| formula | symmetry | case | functional | result |
|---|---|---|---|---|
| Cs2AgHg2Br8 | C2/m | (001) surface | r2SCAN+rVV10 | E_ads of CO (this calculation's functional) -0.262 eV; adsorbate bond length d(CO) 1.124 angstrom |
| GdInBr6 | C2 | (001) surface | r2SCAN+rVV10 | E_ads of CO (this calculation's functional) -0.088 eV; adsorbate bond length d(CO) 1.127 angstrom |
| cubic CsCdBr₃ | - | (211) surface plane | r2SCAN+rVV10 | E_ads of CO (this calculation's functional) -0.216 eV |
| tetragonal K₂PdBr₄ | P4/mmm | (111) surface plane | r2SCAN+rVV10 | E_ads of CO (this calculation's functional) -0.232 eV; adsorbate bond length d(CO) 1.125 angstrom |